an isolated pair of neutral He and Ga atoms, lowest electronic state found, relative to the separate atoms by scalar-relativistic r2SCAN (remark: not checked against measurements) -> interaction energy (0.07 Å apart) 7600.3 eV, interaction energy (0.1 Å apart) 4461.0 eV, interaction energy (0.125 Å apart) 3120.1 eV, interaction energy (0.15 Å apart) 2281.3 eV, interaction energy (0.2 Å apart) 1313.2 eV, interaction energy (0.25 Å apart) 806.7 eV
pair of neutral Co and Zn atoms in vacuum, lowest electronic state found, relative to the separate atoms by scalar-relativistic LDA (remark: not checked against measurements) -> interaction energy (2 Å apart) -0.644 eV, interaction energy (2.2 Å apart) -1.051 eV
pair of neutral Na and Ca atoms in vacuum, lowest electronic state found, relative to the separate atoms by scalar-relativistic ωB97M-V (remark: not checked against measurements) -> interaction energy (0.4 Å apart) 1038.8 eV, interaction energy (0.45 Å apart) 763.4 eV, interaction energy (0.5 Å apart) 559.2 eV, interaction energy (0.6 Å apart) 316.2 eV, interaction energy (0.7 Å apart) 193.2 eV, interaction energy (0.8 Å apart) 126.8 eV
an isolated pair of neutral Ne and I atoms, lowest electronic state found, relative to the separate atoms by scalar-relativistic LDA (remark: not checked against measurements) -> interaction energy (3 Å apart) -0.042 eV
pair of neutral C and As atoms in vacuum, lowest electronic state found, relative to the separate atoms by scalar-relativistic MP2 (remark: not checked against measurements) -> interaction energy (0.4 Å apart) 814.1 eV, interaction energy (0.45 Å apart) 577.8 eV, interaction energy (0.5 Å apart) 418.5 eV, interaction energy (0.6 Å apart) 233.5 eV, interaction energy (0.7 Å apart) 139.4 eV, interaction energy (0.8 Å apart) 85.96 eV
pair of neutral S and Ga atoms in vacuum, lowest electronic state found, relative to the separate atoms by scalar-relativistic ωB97M-V (remark: not checked against measurements) -> interaction energy (1.1 Å apart) 45.81 eV, interaction energy (1.2 Å apart) 28.86 eV, interaction energy (1.3 Å apart) 17.26 eV, interaction energy (1.4 Å apart) 9.378 eV, interaction energy (1.5 Å apart) 4.124 eV, interaction energy (1.6 Å apart) 0.723 eV
pair of neutral As and In atoms in vacuum, lowest electronic state found, relative to the separate atoms by scalar-relativistic ωB97M-V (remark: not checked against measurements) -> interaction energy (0.3 Å apart) 9807.4 eV, interaction energy (0.35 Å apart) 6604.6 eV, interaction energy (0.4 Å apart) 4668.7 eV, interaction energy (0.45 Å apart) 3308.2 eV, interaction energy (0.5 Å apart) 2360.5 eV, interaction energy (0.6 Å apart) 1303.4 eV
pair of neutral Li and Sb atoms in vacuum, lowest electronic state found, relative to the separate atoms by scalar-relativistic PBE0 (remark: not checked against measurements) -> interaction energy (0.1 Å apart) 10193.8 eV, interaction energy (0.125 Å apart) 7035.1 eV, interaction energy (0.15 Å apart) 5132.3 eV, interaction energy (0.2 Å apart) 3057.7 eV, interaction energy (0.25 Å apart) 1958.9 eV, interaction energy (0.3 Å apart) 1299.9 eV
pair of neutral H and Ag atoms in vacuum, lowest electronic state found, relative to the separate atoms by scalar-relativistic CCSD(T) (remark: not checked against measurements) -> interaction energy (0.25 Å apart) 615.8 eV, interaction energy (0.3 Å apart) 420.2 eV, interaction energy (0.35 Å apart) 292.5 eV, interaction energy (0.4 Å apart) 205.9 eV, interaction energy (0.45 Å apart) 146.5 eV, interaction energy (0.5 Å apart) 105.4 eV
pair of neutral Lu and Bi atoms in vacuum, lowest electronic state found, relative to the separate atoms by scalar-relativistic PBE0 (remark: not checked against measurements) -> interaction energy (1 Å apart) 339.8 eV, interaction energy (1.1 Å apart) 219.7 eV
pair of neutral Ca and Cu atoms in vacuum, lowest electronic state found, relative to the separate atoms by scalar-relativistic PBE0 (remark: not checked against measurements) -> interaction energy (0.2 Å apart) 10782.6 eV, interaction energy (0.25 Å apart) 6599.9 eV, interaction energy (0.3 Å apart) 4236.1 eV, interaction energy (0.35 Å apart) 2859.1 eV, interaction energy (0.4 Å apart) 2023.2 eV, interaction energy (0.45 Å apart) 1480.4 eV
pair of neutral Ir and Pb atoms in vacuum, lowest electronic state found, relative to the separate atoms by scalar-relativistic PBE0 (remark: not checked against measurements; lacks spin-orbit coupling, which matters here) -> interaction energy (1.2 Å apart) 154.7 eV, interaction energy (1.3 Å apart) 100.3 eV, interaction energy (1.4 Å apart) 64.82 eV, interaction energy (1.5 Å apart) 40.90 eV, interaction energy (1.6 Å apart) 25.22 eV, interaction energy (1.8 Å apart) 8.259 eV
pair of neutral As and Lu atoms in vacuum, lowest electronic state found, relative to the separate atoms by scalar-relativistic Hartree-Fock (remark: not checked against measurements) -> interaction energy (0.35 Å apart) 8147.0 eV, interaction energy (0.4 Å apart) 5501.9 eV, interaction energy (0.45 Å apart) 3854.5 eV, interaction energy (0.5 Å apart) 2773.0 eV, interaction energy (0.6 Å apart) 1485.6 eV, interaction energy (0.7 Å apart) 815.5 eV
pair of neutral Ag and Sn atoms in vacuum, lowest electronic state found, relative to the separate atoms by scalar-relativistic r2SCAN (remark: not checked against measurements) -> interaction energy (0.35 Å apart) 8937.1 eV, interaction energy (0.4 Å apart) 6175.1 eV, interaction energy (0.45 Å apart) 4469.1 eV, interaction energy (0.5 Å apart) 3330.6 eV, interaction energy (0.6 Å apart) 1897.9 eV, interaction energy (0.7 Å apart) 1089.8 eV
pair of neutral Ar and Ni atoms in vacuum, lowest electronic state found, relative to the separate atoms by scalar-relativistic CCSD(T) (remark: not checked against measurements) -> interaction energy (0.5 Å apart) 968.4 eV, interaction energy (0.6 Å apart) 528.5 eV, interaction energy (0.7 Å apart) 288.0 eV, interaction energy (0.8 Å apart) 165.3 eV, interaction energy (0.9 Å apart) 100.1 eV, interaction energy (1 Å apart) 63.23 eV
an isolated pair of neutral Ne and Cl atoms, lowest electronic state found, relative to the separate atoms by scalar-relativistic ωB97M-V (remark: not checked against measurements) -> interaction energy (1.5 Å apart) 6.262 eV, interaction energy (1.6 Å apart) 4.331 eV, interaction energy (1.8 Å apart) 2.005 eV, interaction energy (2 Å apart) 0.897 eV, interaction energy (2.2 Å apart) 0.383 eV, interaction energy (2.4 Å apart) 0.151 eV
pair of neutral H and Al atoms in vacuum, lowest electronic state found, relative to the separate atoms by scalar-relativistic MP2 (remark: not checked against measurements) -> interaction energy (0.05 Å apart) 2741.2 eV, interaction energy (0.07 Å apart) 1769.0 eV, interaction energy (0.1 Å apart) 1072.5 eV, interaction energy (0.125 Å apart) 762.1 eV, interaction energy (0.15 Å apart) 564.0 eV, interaction energy (0.2 Å apart) 335.4 eV
pair of neutral Ba and Pt atoms in vacuum, lowest electronic state found, relative to the separate atoms by scalar-relativistic CCSD(T) (remark: not checked against measurements; lacks spin-orbit coupling, which matters here) -> interaction energy (1.2 Å apart) 134.4 eV, interaction energy (1.3 Å apart) 84.03 eV, interaction energy (1.4 Å apart) 52.10 eV, interaction energy (1.5 Å apart) 31.57 eV, interaction energy (1.6 Å apart) 18.27 eV, interaction energy (1.8 Å apart) 4.105 eV
pair of neutral Kr and Pb atoms in vacuum, lowest electronic state found, relative to the separate atoms by scalar-relativistic ωB97M-V (remark: not checked against measurements) -> interaction energy (0.35 Å apart) 10077.8 eV, interaction energy (0.4 Å apart) 6967.0 eV, interaction energy (0.45 Å apart) 4908.7 eV, interaction energy (0.5 Å apart) 3501.6 eV, interaction energy (0.6 Å apart) 1906.7 eV, interaction energy (0.7 Å apart) 1121.9 eV
pair of neutral Fe and Cs atoms in vacuum, lowest electronic state found, relative to the separate atoms by scalar-relativistic LDA (remark: not checked against measurements) -> interaction energy (2.2 Å apart) -0.781 eV, interaction energy (2.4 Å apart) -1.145 eV, interaction energy (2.6 Å apart) -1.358 eV
pair of neutral Ne and Y atoms in vacuum, lowest electronic state found, relative to the separate atoms by scalar-relativistic r2SCAN (remark: not checked against measurements) -> interaction energy (3 Å apart) 0.073 eV, interaction energy (3.25 Å apart) 0.038 eV
pair of neutral K and Zn atoms in vacuum, lowest electronic state found, relative to the separate atoms by scalar-relativistic r2SCAN (remark: not checked against measurements) -> interaction energy (1.8 Å apart) 5.396 eV, interaction energy (2 Å apart) 3.217 eV, interaction energy (2.2 Å apart) 1.972 eV, interaction energy (2.4 Å apart) 1.172 eV, interaction energy (2.6 Å apart) 0.611 eV, interaction energy (2.8 Å apart) 0.265 eV
isolated system of two neutral lanthanum atoms, lowest electronic state found, relative to the separate atoms by scalar-relativistic LDA (remark: not checked against measurements) -> interaction energy (0.35 Å apart) 11088.5 eV, interaction energy (0.4 Å apart) 7626.1 eV, interaction energy (0.45 Å apart) 5401.6 eV, interaction energy (0.5 Å apart) 3807.0 eV, interaction energy (0.6 Å apart) 2067.6 eV, interaction energy (0.7 Å apart) 1238.7 eV
an isolated pair of neutral Na and Pd atoms, lowest electronic state found, relative to the separate atoms by scalar-relativistic ωB97M-V (remark: not checked against measurements) -> interaction energy (0.5 Å apart) 988.7 eV, interaction energy (0.6 Å apart) 554.9 eV, interaction energy (0.7 Å apart) 331.5 eV, interaction energy (0.8 Å apart) 206.5 eV, interaction energy (0.9 Å apart) 131.7 eV, interaction energy (1 Å apart) 84.65 eV
an isolated pair of neutral Zn and Pt atoms, lowest electronic state found, relative to the separate atoms by scalar-relativistic PBE0 (remark: not checked against measurements; lacks spin-orbit coupling, which matters here) -> interaction energy (1 Å apart) 175.1 eV, interaction energy (1.1 Å apart) 110.1 eV, interaction energy (1.2 Å apart) 69.59 eV, interaction energy (1.3 Å apart) 43.77 eV, interaction energy (1.4 Å apart) 27.06 eV, interaction energy (1.5 Å apart) 16.24 eV
an isolated pair of neutral As and Pt atoms, lowest electronic state found, relative to the separate atoms by scalar-relativistic PBE0 (remark: not checked against measurements) -> interaction energy (0.35 Å apart) 8830.5 eV, interaction energy (0.4 Å apart) 6053.4 eV, interaction energy (0.45 Å apart) 4273.9 eV, interaction energy (0.5 Å apart) 3056.5 eV, interaction energy (0.6 Å apart) 1598.9 eV, interaction energy (0.7 Å apart) 894.7 eV
pair of neutral Sr and Re atoms in vacuum, lowest electronic state found, relative to the separate atoms by scalar-relativistic PBE0 (remark: not checked against measurements; lacks spin-orbit coupling, which matters here) -> interaction energy (1.1 Å apart) 143.4 eV, interaction energy (1.2 Å apart) 91.28 eV, interaction energy (1.3 Å apart) 58.59 eV, interaction energy (1.4 Å apart) 37.27 eV, interaction energy (1.5 Å apart) 23.47 eV, interaction energy (1.6 Å apart) 14.68 eV
pair of neutral Mg and Ga atoms in vacuum, lowest electronic state found, relative to the separate atoms by scalar-relativistic LDA (remark: not checked against measurements) -> interaction energy (0.5 Å apart) 736.0 eV, interaction energy (0.6 Å apart) 430.3 eV, interaction energy (0.7 Å apart) 260.2 eV, interaction energy (0.8 Å apart) 154.8 eV, interaction energy (0.9 Å apart) 93.78 eV, interaction energy (1 Å apart) 58.94 eV
pair of neutral Sr and Au atoms in vacuum, lowest electronic state found, relative to the separate atoms by scalar-relativistic PBE0 (remark: not checked against measurements) -> interaction energy (0.35 Å apart) 10170.6 eV, interaction energy (0.4 Å apart) 7010.8 eV, interaction energy (0.45 Å apart) 4926.4 eV, interaction energy (0.5 Å apart) 3496.4 eV, interaction energy (0.6 Å apart) 1883.1 eV, interaction energy (0.7 Å apart) 1096.8 eV
pair of neutral F and Hg atoms in vacuum, lowest electronic state found, relative to the separate atoms by scalar-relativistic LDA (remark: not checked against measurements) -> interaction energy (1.2 Å apart) 28.15 eV, interaction energy (1.3 Å apart) 15.70 eV, interaction energy (1.4 Å apart) 7.992 eV, interaction energy (1.5 Å apart) 3.309 eV, interaction energy (1.6 Å apart) 0.533 eV, interaction energy (1.8 Å apart) -1.896 eV
an isolated pair of neutral Sc and Zn atoms, lowest electronic state found, relative to the separate atoms by scalar-relativistic Hartree-Fock (remark: not checked against measurements) -> interaction energy (0.2 Å apart) 11557.3 eV, interaction energy (0.25 Å apart) 7032.3 eV, interaction energy (0.3 Å apart) 4529.0 eV, interaction energy (0.35 Å apart) 3082.0 eV, interaction energy (0.4 Å apart) 2196.7 eV, interaction energy (0.45 Å apart) 1601.8 eV
pair of neutral C and Ag atoms in vacuum, lowest electronic state found, relative to the separate atoms by scalar-relativistic r2SCAN (remark: not checked against measurements) -> interaction energy (0.45 Å apart) 795.1 eV, interaction energy (0.5 Å apart) 595.2 eV, interaction energy (0.6 Å apart) 335.8 eV, interaction energy (0.7 Å apart) 187.8 eV, interaction energy (0.8 Å apart) 107.0 eV, interaction energy (0.9 Å apart) 62.63 eV